r2SCAN+rVV10 gives BaCuN (space group I4/mmm) a net moment of 0.0 μB/atom.
DFT (r2SCAN) predicts that WB2P4 (space group P6_3mc) has a shear modulus of 135 GPa and a Young's modulus of 318 GPa.
DFT-PBE predicts that Th3In (space group Pm-3n) has a net moment of 0.0 μB/atom.
RPBE gives USiAs(001) surface (space group P2_1/m) an adsorption energy of H by RPBE of 0.41 eV, an adsorption energy of CO by RPBE of -0.48 eV and an adsorption energy of H less that of CO by RPBE of 0.89 eV.
Our DFT code (PBE) gives TiC/HfO2 (2.2 nm)/SiO2 (0.5 nm) with 1 C and 2 N in the oxygen plane a threshold voltage of 0.0445 V, a log10 of the gate leakage of -3.36 A/cm², a channel charge of 11.5 10¹²/cm², an effective work function of 4.24 eV and a work of separation of 7.87 J/m².
r2SCAN+rVV10 gives ThPtInGe2 (space group I4mm) a density of 10.79 g/cm³, a cohesive energy of 5.22 eV/atom and a states at Fermi level of 0.327 per eV per atom.
DFT (r2SCAN) gives double perovskite Cs2KInF6 a net moment of 0.0 μB/atom.
VASP (PBE) predicts that the Ge(111) surface with 2/3 ML of F and 1/3 ML of As at a strain of +3% has a grafting energy of -0.199 eV per site.
DFT (r2SCAN) gives Nb3P4S3(211) surface (space group Im-3m) (another cut) a surface energy of 0.8 J/m2.
r2SCAN+U gives CdNiO3 (space group R-3) a volume of 11 Å³/atom.
Our DFT code (r2SCAN) predicts that cubic-phase GaN containing 10^15 Mg atoms/cm³ after growth at 950 °C with anion share 1 has an acceptor level of 0.127 eV.
r2SCAN+rVV10 predicts that the (100) surface of UTiO5 (space group C2/c) has a semilocal ionisation energy of 8.45 eV and a semilocal electron affinity of 6.31 eV.
VASP (HSE06 single points, Freysoldt) gives threefold oxygen vacancy next to the dopant in Mg-doped HfO2 at Δμ(O) = −4.5 eV a depth of the first electron of 1.29 eV, an optical depth of the first electron of 2.45 eV, a correlation energy U of 0.719 eV and a binding energy of 1.87 eV.
r2SCAN+rVV10 gives Al2TeO6 (space group P42/mnm) a net moment of 0.0 μB/atom.
DFT (r2SCAN) predicts that ThBe2(10-10) surface (space group P6/mmm) has a surface energy of 1.7 J/m2.
DFT (r2SCAN) gives AcPtP(101) surface (space group I4_1md) a surface energy of 1.2 J/m2.
r2SCAN+rVV10 gives ReO3-type ScF3 a density of 2.60 g/cm³ and a cohesive energy of 5.99 eV/atom. As measured, it has a density of 2.5 g/cm³ and a cohesive energy of 5.86 eV per atom (heats of formation).
DFT (r2SCAN) predicts that NiAs-type FeSb (space group P63/mmc) has a volume of 18 Å³/atom.
optB86b-vdW predicts that La2GeI2 (space group R-3m) has an energy of formation of -1.3 eV/atom.
the learned potential PET-MAD (on structures that it relaxed and DFT didn't) predicts that ordered AgBr0.25Cl0.75 (space group Pm-3m) (ion: Ag, by: vacancy) has a migration barrier for Ag by vacancies, by a learned potential of 0.26 eV and a migration barrier for Ag by vacancies in all three directions, by a learned potential of 0.26 eV.
Our DFT code (r2SCAN, Freysoldt) predicts that Sn incorporated into Al39Ga6In3N48 has a (+/−) depth of 0.186 eV, a correlation energy U of -0.150 eV and an optical ionisation energy of 1.56 eV.
DFT-PBE gives CaSb2 (space group P2_1/m) a net moment of 0.0 μB/atom.
r2SCAN+rVV10 gives CsPt4P3 (space group P4/mmm) an energy of formation of -0.5 eV/atom.
B3LYP-D3(BJ) saddle energies with OrbMol vibrations in Eyring rates predicts that HF with trifluoroacetic acid, 120 °C, 20000 Pa (remark: the pressure is the additive's, beside 1,000 Pa of HF) has a helper's share of the nitride's rate of 1, a log10 of the nitride's etch rate in nm/min of 0.60 and a log10 of the selectivity for nitride of 8.89.